First-principles data

WTiSiGe3 (space group C2), (100) surface, 6.3 Å film; PBEsol; mean density of states in a window of roughly ±0.2 eV centred on E_F: 0.708 states/eV per atom
ZrTiSi4 (space group P-1), (010) surface, 10.0 Å film; WC; mean density of states in a window of roughly ±0.2 eV centred on E_F: 0.525 states/eV per atom
iridium telluride IrTe5 (space group C2/m, No. 12); HSE06; mean density of states in a window of roughly ±0.2 eV centred on E_F: 0.402 states/eV per atom
RhPdZnGa (space group P4mm), (110) surface, 10.7 Å film; PBEsol; mean density of states in a window of roughly ±0.2 eV centred on E_F: 0.317 states/eV per atom
RuCo2CuAl4 intermetallic (space group I4/mmm, No. 139), (100) surface, 9.8 Å thin film; r2SCAN; mean density of states in a window of roughly ±0.2 eV centred on E_F: 0.352 states/eV per atom; spin polarization P close to the Fermi level: -10.30 %; largest atomic spin magnetic moment: 1.331 Bohr magnetons
V2WMo2 intermetallic (space group R-3m, No. 166), (10-11) surface, 3.6 Å thin film; r2SCAN; mean density of states in a window of roughly ±0.2 eV centred on E_F: 1.430 states/eV per atom
manganese gallium boride MnGaB (space group Cmmm, No. 65), (110) surface, 11.1 Å thin film; HISS; mean density of states in a window of roughly ±0.2 eV centred on E_F: 0.237 states/eV per atom; spin polarization P close to the Fermi level: -20.65 %; largest atomic spin magnetic moment: 3.457 Bohr magnetons
barium magnesium silver silicide BaMg2AgSi (space group I4mm, No. 107), (100) surface, 6.8 Å thin film; LDA; mean density of states in a window of roughly ±0.2 eV centred on E_F: 0.644 states/eV per atom